Formula, Case, Theory, Result
wurtzite AlN doped with 33.3% Sc on the cation sites, "biaxially strained (-3%) (0001) film, single Al32Sc16N48 SQS, coherent polarization reversal through the layered hexagonal phase", r2SCAN+rVV10, spontaneous polarization (half the charge switched along c) 129.2 μC/cm²; mean travel of the anions relative to the cations 1.241 Å; effective charge of an anion over its travel -2.91 e
wurtzite GaN with Sc on 25% of the cation sites, "(0001) film at +3% biaxial strain, one quasi-random Ga36Sc12N48 cell, uniform polarization reversal through the layered hexagonal structure", GGA-PBEsol, spontaneous polarization (half the charge switched along c) 106.7 μC/cm²